DFT results

We ran r²SCAN+U on cadmium nickel fluoride (CdNi₂F₇) (space group C2/c) and found that its lowest energy among non-FM spin configurations, referenced to FM is -12 meV per magnetic atom.
When barium cobalt ruthenium oxide (Ba₂CoRuO₆) (space group I4/mmm) is calculated with r²SCAN+U, the mass density is 6.79 g/cm³, the E_hull (compound itself excluded from the hull) is 30 meV atom⁻¹ and the DOS at the Fermi level is 0.34 per eV per atom.